crystal & symmetry & system & functional & remark & core-level Zr 3d binding-energy shift (relative to the perfect crystal) [eV] \\
\hline
monoclinic ZrO2 & P21/c & Te on O's site, charge 0, on the O site with 3 Zr at 2.05 to 2.16 Å, atom: Zr with 6 O at 2.04 to 2.42 Å and 1 Te at 2.61 Å, 2.6 Å from the defect & HSE06 ΔSCF on r2SCAN geometries & such values missed their lab check, which had only other elements & -0.73 \\